{"compound": "CsBaP7", "space_group": "P21/m", "method": "r²SCAN+rVV10", "magnetic moment [μ_B/atom]": 0.00}
{"compound": "Li3Lu2Te4", "space_group": "R-3m", "system": "wavelength: 633, thickness: 10", "method": "DFT (r2SCAN)", "variation of reflectance R with polarisation at 633 nm [points]": 11}